DFT results

hexagonal Hf2S(0001)/trigonal SrGeTeO6(0001); r²SCAN+rVV10; shortest interatomic distance across the interface 3.20 Å; dipole potential step across the interface 1.46 eV